Computed values

We ran LAK + Landauer transport on the asymmetric 46.8° grain boundary (1 -12 8)/(14 -3 2) (Σ19) in fcc Ir (remark: the same calculation in r2SCAN missed its lab check) and found that its specific resistance is 0.532 fΩ m², its mean electron reflection probability is 51.7 % and its Landauer conductance per area is 0.9705 ×10¹⁵ S/m².